{"formula": "WCl₆/W(110) adsorption system", "xc": "r2SCAN+rVV10//rev-vdW-DF2", "remark": "the same calculation in rev-vdW-DF2 missed its lab check on binding energies; some starts fell apart, so it may be short-lived", "ΔG of adsorption at 200 °C and a pressure of 10 Pa, harmonic adsorbate model [eV]": -2.59, "ΔG of adsorption at 300 °C and a pressure of 10 Pa, harmonic adsorbate model [eV]": -2.35, "ΔG of adsorption at 400 °C and a pressure of 10 Pa, harmonic adsorbate model [eV]": -2.12}
{"formula": "AlH(N(CH₃)₂)2 on the Al/Ni-terminated NiAl(110) surface", "xc": "optB88-vdW//rev-vdW-DF2", "remark": "the same calculation in rev-vdW-DF2 missed its lab check on binding energies", "ΔG of adsorption at 200 °C and a pressure of 10 Pa, harmonic adsorbate model [eV]": -1.10, "ΔG of adsorption at 300 °C and a pressure of 10 Pa, harmonic adsorbate model [eV]": -0.78, "ΔG of adsorption at 400 °C and a pressure of 10 Pa, harmonic adsorbate model [eV]": -0.48}